DFT results

compound; symmetry; functional; elastic tensor component C13 [GPa]; elastic tensor component C33 [GPa]; elastic tensor component C44 [GPa]; νH
CaRuZn₂ intermetallic; P4/mmm; SOGGA11; 47.89; 101.0; 47.57; 0.274